| Compound | System | Method | Remark | Result |
|---|---|---|---|---|
| Si0.5Ge0.5(100), with OH on each dimer's Si and H on its Ge, on alternate sides of the row | etch step (*Ge)(*GeH)(*Si)Si(OH) + HCl(g) → (*Ge)(*GeH)SiCl(OH) + *SiH (HCl breaking the Si-Si back bond), at the Si that starts bonded to O at 1.66, Si at 2.36, Ge at 2.40 and Ge at 2.47 Å, whose 2.36 Å bond breaks, 1.22 nm² cell | rev-vdW-DF2//r²SCAN+rVV10 | not checked against measurements; one random arrangement of the alloy | energy of adsorption before reaction (negative = favourable) -0.48 eV; reaction energy from separated reactants to product -0.60 eV |
| clean AlN(0001)-2×2 with Al adatoms | reaction C3H8(g) → CH(CH3)2* + H* (dissociative adsorption; CH(CH3)2 goes to the Al rest atom and H to the Al adatom) at an adatom and the nearest rest atom (bare Al and bare Al), 1.00 nm² cell | r²SCAN+rVV10 | not checked against measurements | ΔE_ads before reaction (negative if bound) -0.30 eV; reaction energy relative to the separated reactants -0.51 eV; product energy referenced to the separated reactants, at the energetically preferred site found -0.78 eV |
| H-covered Si(001)-2×1 | reaction Si3H8(g) + H* → Si2H5* + SiH4(g) (exchange with a surface group; the molecule's Si atom gives one of its own H atoms to the leaving group, and takes the surface's) at a surface Si atom, 2.36 nm² cell | ωB97M-V//r²SCAN+rVV10 | not checked against measurements | ΔE_ads before reaction (negative if bound) -0.61 eV; energy of reaction between isolated reactants and isolated products -0.46 eV; product-complex energy relative to the separated reactants (products adsorbed, not yet desorbed) -0.70 eV; desorption energy E_des (gaseous product) 0.23 eV |
| β-Si3N4(0001) terminated with 6.0 NH2/nm² and 6.0 NH/nm² | etch step (*N)2(*NH)Si(NH2) + HF(g) → (*N)2(*NH)SiF + NH3(g) (HF replacing NH2), 1.50 nm² cell | ωB97M-V//r²SCAN+rVV10 with a CCSD(T) cluster correction | not checked against measurements | adsorption energy of the reactant in the initial state, negative when bound -0.63 eV; E_rxn, isolated reactants to isolated products -0.99 eV; final-state energy before desorption, relative to the separated reactants -1.29 eV; desorption energy of the product molecule 0.30 eV |
| (100) surface of β-ZrF4 | ligand transfer F* + SiCl(CH3)3 → Cl* + SiF(CH3)3, which hands Cl to a top Zr atom (originally bonded to 6 F), 1.54 nm² cell | r²SCAN+rVV10 | not checked against measurements | adsorption energy of the reactant in the initial state, negative when bound -1.05 eV; E_rxn, isolated reactants to isolated products -0.14 eV; final-state energy before desorption, relative to the separated reactants -1.02 eV; desorption energy of the product molecule 0.88 eV |
| α-cristobalite SiO2(101) with 4.9 single silanols per nm² | reaction O-AlEt2* + H2O → O-AlEt(OH)* + C2H6 (co-reactant's ligand exchange; following O-H* + AlEt3 → O-AlEt2* + C2H6; the grafted Al is bonded to one O and one OH of the surface), 1.63 nm² cell | RPBE//r²SCAN+rVV10 | not checked against measurements | ΔE_ads before reaction (negative if bound) -0.63 eV; energy of reaction between isolated reactants and isolated products -1.31 eV; reaction energy at the most stable site found, from separated reactants to separated products -2.00 eV; product-complex energy relative to the separated reactants (products adsorbed, not yet desorbed) -1.17 eV; desorption energy E_des (gaseous product) -0.14 eV |
| α-AlF3 (11-20) | ligand transfer F* + Si(CH3)4 → CH3* + SiF(CH3)3, which hands CH3 to a top Al atom (originally bonded to 5 F), 1.39 nm² cell | RPBE//r²SCAN+rVV10 | not checked against measurements | adsorption energy of the reactant in the initial state, negative when bound 0.17 eV; E_rxn, isolated reactants to isolated products 0.26 eV; final-state energy before desorption, relative to the separated reactants 0.48 eV; desorption energy of the product molecule -0.21 eV |
| amorphous HfO2 with 6.7 F per nm² | ligand transfer F* + SiCl4 → Cl* + SiFCl3, which hands Cl to a top Hf atom (originally bonded to 5 F and 1 O), 1.19 nm² cell | RPBE//r²SCAN+rVV10 | not checked against measurements; one patch of a glass that a learned potential made; the surface is metastable, as it has a lower form | adsorption energy of the reactant in the initial state, negative when bound 0.38 eV; E_rxn, isolated reactants to isolated products -0.16 eV; final-state energy before desorption, relative to the separated reactants 0.40 eV; desorption energy of the product molecule -0.56 eV |
| hydroxylated anatase-phase TiO2 (001), terminal OH site density 4.7 per nm² | reaction O-H* + TiCl4 → O-TiCl3* + HCl (first ligand exchange), 1.28 nm² cell | r²SCAN+rVV10 | not checked against measurements; a more strongly bound state lies off this path | ΔE_ads before reaction (negative if bound) -0.83 eV |
| Ge(001)-(2×1):H surface, apart from the reacting sites | reaction NH3(g) → NH2* + H* (dissociative adsorption) at the two atoms of one dimer (bare Ge and bare Ge), 2.56 nm² cell | r²SCAN+rVV10 | not checked against measurements | ΔE_ads before reaction (negative if bound) -1.13 eV; reaction energy relative to the separated reactants -1.15 eV |
| H-passivated 4H-SiC(0001) surface with bilayer steps | reaction SiH2Cl2(g) + H* → SiH2Cl* + HCl(g) (exchange with a surface group; the two bonds swap partners) at a surface C atom at a step's edge, 2.62 nm² cell | RPBE//r²SCAN+rVV10 | not checked against measurements | ΔE_ads before reaction (negative if bound) 0.17 eV; energy of reaction between isolated reactants and isolated products 1.68 eV; product-complex energy relative to the separated reactants (products adsorbed, not yet desorbed) 1.78 eV; desorption energy E_des (gaseous product) -0.10 eV |
| hydroxylated monoclinic ZrO2(-111), with 2.3 terminal OH, 2.3 bridging OH and 2.3 H2O per nm² | reaction O-H* + Hf(NEtMe)4 → O-Hf(NEtMe)3* + HNEtMe (first ligand exchange), 1.33 nm² cell | RPBE//r²SCAN+rVV10 | not checked against measurements; other bonds change too | ΔE_ads before reaction (negative if bound) 1.10 eV |
| clean GaAs(001)-c(4×4)α | reaction Zn(CH3)2(g) → ZnCH3* + CH3* (dissociative adsorption; ZnCH3 goes to the Ga atom and CH3 to the As atom) at the two atoms of one dimer (bare Ga and bare As), the dimer is the middle one of its block, 1.28 nm² cell | r²SCAN+rVV10 | not checked against measurements | ΔE_ads before reaction (negative if bound) -0.47 eV; reaction energy relative to the separated reactants -1.10 eV |
| hydroxylated α-Al2O3(0001), with 15.3 bridging OH per nm² | reaction O-H* + AlMe2(OiPr) → O-AlMe(OiPr)* + CH4 (first ligand exchange), 1.37 nm² cell | rev-vdW-DF2//r²SCAN+rVV10 | not checked against measurements | ΔE_ads before reaction (negative if bound) -1.99 eV; energy of reaction between isolated reactants and isolated products -2.43 eV; reaction energy at the most stable site found, from separated reactants to separated products -2.82 eV; product-complex energy relative to the separated reactants (products adsorbed, not yet desorbed) -2.59 eV; desorption energy E_des (gaseous product) 0.16 eV |
| β-Ga2O3(010), bare | reaction HfCl4 → HfCl3* + Cl* (dissociative adsorption), 1.37 nm² cell | rev-vdW-DF2//r²SCAN+rVV10 | not checked against measurements | ΔE_ads before reaction (negative if bound) -3.36 eV; reaction energy relative to the separated reactants -3.52 eV; product energy referenced to the separated reactants, at the energetically preferred site found -3.94 eV |
| clean GaP(001)-2×4 with mixed dimers | reaction Zn(CH3)2(g) → ZnCH3* + CH3* (dissociative adsorption; ZnCH3 goes to the P atom and CH3 to the Ga atom) at the two atoms of one dimer (bare Ga and bare P), 2.36 nm² cell | ωB97M-V//r²SCAN+rVV10 | not checked against measurements | ΔE_ads before reaction (negative if bound) -0.57 eV; reaction energy relative to the separated reactants -1.42 eV |
| hydroxylated bixbyite Y2O3(111), with 3.1 bridging OH per nm² | reaction O-H* + SiMe3(NMe2) → O-SiMe3* + HNMe2 (first ligand exchange), 1.94 nm² cell | rev-vdW-DF2//r²SCAN+rVV10 | not checked against measurements | ΔE_ads before reaction (negative if bound) -0.71 eV; energy of reaction between isolated reactants and isolated products -0.98 eV; product-complex energy relative to the separated reactants (products adsorbed, not yet desorbed) -1.85 eV; desorption energy E_des (gaseous product) 0.87 eV |
| hydroxylated bixbyite In2O3(111), with 3.4 bridging OH per nm² | etch step HF(g) → F (on 1 In) + H (on 1 O) (HF splitting its H-F bond, starting over In and O), 1.78 nm² cell | rev-vdW-DF2//r²SCAN+rVV10 | not checked against measurements | energy of adsorption before reaction (negative = favourable) -0.95 eV; reaction energy from separated reactants to product -1.29 eV |